crystal & space group & case & theory & remark & result \\
\hline
AlN & P63mc & ordered alloy with B on 1 of 6 Al sites, wurtzite structure, neutral Al5BN6 cell of symmetry P31m, in shear on (10-10) along [-12-10], other stresses relaxed & r2SCAN & - & true shear stress (at 1.4% shear strain) 2.09 GPa; true shear stress (at 3.5% shear strain) 5.16 GPa; true shear stress (at 7% shear strain) 9.98 GPa; true shear stress (at 10.5% shear strain) 14.2 GPa; true shear stress (at 14% shear strain) 17.6 GPa; true shear stress (at 17.5% shear strain) 19.9 GPa \\
GaAs & F$\bar{4}$3m, cubic & ordered alloy formed by replacing 1 out of every 8 Ga atoms with Mg, neutral Ga7MgAs8 cell of symmetry F-43m, in shear on (111) along [11-2], other stresses relaxed & PBEsol & - & true shear stress (at 1.4% shear strain) 0.30 GPa; true shear stress (at 3.5% shear strain) 0.75 GPa; true shear stress (at 7% shear strain) 1.47 GPa; true shear stress (at 10.5% shear strain) 2.14 GPa; true shear stress (at 14% shear strain) 2.73 GPa; true shear stress (at 17.5% shear strain) 3.20 GPa \\
NiSi & Pnma, orthorhombic & MnP-type structure, axes b < a < c, in shear on (101) along [010], other stresses relaxed & r2SCAN & not well converged with the k-mesh, so an early peak may not be real & true shear stress (at 1.4% shear strain) 1.82 GPa; true shear stress (at 3.5% shear strain) 4.53 GPa; true shear stress (at 7% shear strain) 8.77 GPa; true shear stress (at 8.8% shear strain) 10.6 GPa; true shear stress (at 10.5% shear strain) 12.2 GPa; true shear stress (at 11.4% shear strain) 12.7 GPa \\
WSi$_2$ & I4/mmm, tetragonal & C11b structure, in shear on (001) along [100], other stresses relaxed & r2SCAN & past the first instability in r2SCAN & true shear stress (at 24.5% shear strain) 41.0 GPa; true shear stress (at 26.2% shear strain) 40.1 GPa; true shear stress (at 28% shear strain) 36.1 GPa \\
Al & Fm$\bar{3}$m, cubic & under a constant hydrostatic tension of 2 GPa, in shear on (111) along [11-2], other stresses relaxed, stress and strain counted from the hydrostatic state & PBEsol & - & true shear stress (at 1.4% shear strain) 0.36 GPa; true shear stress (at 3.5% shear strain) 0.88 GPa; true shear stress (at 7% shear strain) 1.71 GPa; true shear stress (at 10.5% shear strain) 2.29 GPa; true shear stress (at 14% shear strain) 2.68 GPa \\
Mo & Im-3m & under a constant hydrostatic tension of 2 GPa, in shear on (112) along [-1-11], other stresses relaxed, stress and strain counted from the hydrostatic state & r2SCAN & - & true shear stress (at 1.4% shear strain) 1.85 GPa; true shear stress (at 3.5% shear strain) 4.70 GPa; true shear stress (at 7% shear strain) 9.11 GPa; true shear stress (at 10.5% shear strain) 12.8 GPa; true shear stress (at 14% shear strain) 15.3 GPa; true shear stress (at 15.8% shear strain) 15.9 GPa \\
W & Im-3m & in shear on (001) along [100], other stresses relaxed & PBEsol & - & true shear stress (at 21% shear strain) 28.3 GPa; true shear stress (at 22.5% shear strain) 29.1 GPa; true shear stress (at 23.5% shear strain) 29.3 GPa; true shear stress (at 24% shear strain) 28.9 GPa; true shear stress (at 24.5% shear strain) 28.0 GPa; true shear stress (at 28% shear strain) 11.8 GPa \\
Si & Fd$\bar{3}$m, cubic & in shear on (001) along [100], other stresses relaxed & r2SCAN & past the first instability in r2SCAN & true shear stress (at 24.5% shear strain) 14.8 GPa; true shear stress (at 25.6% shear strain) 14.9 GPa; true shear stress (at 28% shear strain) 14.7 GPa; true shear stress (at 31.5% shear strain) 12.8 GPa \\
InP & F$\bar{4}$3m, cubic & in shear on (111) along [11-2], other stresses relaxed & r2SCAN & - & true shear stress (at 1.4% shear strain) 0.37 GPa; true shear stress (at 3.5% shear strain) 0.89 GPa; true shear stress (at 7% shear strain) 1.66 GPa; true shear stress (at 10.5% shear strain) 2.33 GPa; true shear stress (at 14% shear strain) 2.89 GPa; true shear stress (at 17.5% shear strain) 3.36 GPa \\
Ge & Fd-3m & in shear on (001) along [100], other stresses relaxed & r2SCAN & - & true shear stress (at 1.4% shear strain) 0.93 GPa; true shear stress (at 3.5% shear strain) 2.32 GPa; true shear stress (at 7% shear strain) 4.54 GPa; true shear stress (at 10.5% shear strain) 6.65 GPa; true shear stress (at 14% shear strain) 8.24 GPa; true shear stress (at 17.5% shear strain) 9.49 GPa \\
Ir & Fm$\bar{3}$m, cubic & under a constant hydrostatic pressure of 8 GPa, in shear on (111) along [11-2], other stresses relaxed, stress and strain counted from the hydrostatic state & PBEsol & past the first instability in r2SCAN & true shear stress (at 12.2% shear strain) 21.1 GPa; true shear stress (at 14% shear strain) 22.0 GPa; true shear stress (at 15.5% shear strain) 22.2 GPa; true shear stress (at 17.5% shear strain) 21.8 GPa; true shear stress (at 21% shear strain) 17.7 GPa \\
MgO & Fm$\bar{3}$m, cubic & in shear on (001) along [110], other stresses relaxed & RPBE & - & true shear stress (at 21% shear strain) 20.5 GPa; true shear stress (at 24.5% shear strain) 20.2 GPa; true shear stress (at 28% shear strain) 18.3 GPa \\
ZnO & P6$_3$mc, hexagonal & wurtzite structure, in shear on (0001) along [2-1-10], other stresses relaxed & PBEsol & - & true shear stress (at 1.4% shear strain) 0.51 GPa; true shear stress (at 3.5% shear strain) 1.26 GPa; true shear stress (at 7% shear strain) 2.49 GPa; true shear stress (at 10.5% shear strain) 3.65 GPa; true shear stress (at 14% shear strain) 4.70 GPa; true shear stress (at 17.5% shear strain) 5.60 GPa \\
MoSi$_2$ & I4/mmm, tetragonal & C11b structure, in shear on (001) along [100], other stresses relaxed & r2SCAN & - & true shear stress (at 28% shear strain) 30.4 GPa \\
LiTaO$_3$ & R3c, rhombohedral & LiNbO3-type structure, in shear on (0001) along [1-100], other stresses relaxed & RPBE & - & true shear stress (at 1.4% shear strain) 0.88 GPa; true shear stress (at 3.5% shear strain) 2.08 GPa; true shear stress (at 7% shear strain) 3.61 GPa; true shear stress (at 8.8% shear strain) 4.07 GPa; true shear stress (at 10.5% shear strain) 4.19 GPa; true shear stress (at 12.2% shear strain) 4.04 GPa \\
NiAl & Pm$\bar{3}$m, cubic & under a constant hydrostatic pressure of 8 GPa, in shear on (110) along [001], other stresses relaxed, stress and strain counted from the hydrostatic state & r2SCAN & past the first instability in r2SCAN & true shear stress (at 21% shear strain) 21.2 GPa; true shear stress (at 24.5% shear strain) 21.6 GPa; true shear stress (at 28% shear strain) 21.5 GPa; true shear stress (at 31.5% shear strain) 20.6 GPa \\